First-principles data

[HSE06] BiAsO3 [P21/c]: high-frequency relative permittivity = 4.86, optical refractive index = 2.20, refractive index anisotropy (Δn) = 0.084, sub-gap reflectivity R = 0.141, optical polarizability = 10.0 Å³ per formula unit